First-principles data

Pb2CdSnSe2S2 (space group Pm), +1.6% biaxial strain in the (100) plane
functional: PBEsol
volume per atom: 25.2 Å³/atom

Mn-Ni-In compound Mn₂NiIn₃ (space group P4/mmm)
functional: vdW-DF-cx
net magnetization: 0.99 μ_B/atom

zirconium cobalt nickel silicide Zr₄Co₃NiSi₄ (space group Pm)
functional: r²SCAN
volume per atom: 14.7 Å³/atom

In₂GaB₂N₅ (space group R3m)
functional: PET-OMat-S (machine-learned potential)
remark: without LO-TO splitting
top zone-centre optical mode: 1196 cm-1

Ta-Co-Ni compound TaCoNi₂ (space group Amm2), biaxially strained by -1.5% in the (001) plane
functional: EAM (force field)
volume per atom: 11.8 Å³/atom

Mg₄SSe₃ (space group Amm2), biaxially strained by +2.4% in the (001) plane
functional: HSE06
me*: 0.22 m0

barium magnesium copper arsenide Ba₃Mg₂Cu₂As₄ (space group P3̄m1), lattice fixed to that of Ba₃Mg₂Cu₂Sb₄
functional: PBEsol
elastic modulus C44: 21.00 GPa
VRH Poisson's ratio: 0.204

BaAuAg (space group C2/m), -0.75% uniaxial strain along [100]
functional: r²SCAN
distance from gold to the furthest atom in its first coordination sphere: 2.860 angstrom
average strain perpendicular to the loading direction: 0.183 %

CsRbIrCl₄Br₂ (space group I4̄m2), biaxially strained by +1.2% in the (001) plane
functional: r²SCAN
net magnetization: 0.11 μ_B/atom

CaZnO2 (space group Pmmn)
functional: WC
calculated lowest direct bandgap: 2.895 eV

NaScTe2 (space group R-3m)
functional: PET-OMat-S (machine-learned potential)
remark: without LO-TO splitting
top zone-centre optical mode: 235 cm-1

iron iridium nitride Fe₃IrN (space group Pm3̄m)
functional: PBEsol
E_f: -0.09 eV per atom